Formula, Space group, Case, Method, Volume [Å³/atom]
VWTaRu, #216, -, DFT-LDA, 14.5
Ca2InCuP2, P-6m2, -, PBEsol+D3, 20.2
MgYIr2Ga2, #164, "(0001) biaxial strain, ε = +2%", MACE-MPA-0 (machine-learned potential), 18.3
V4TeSe, Imma, -, r2SCAN+D3(BJ), 17.0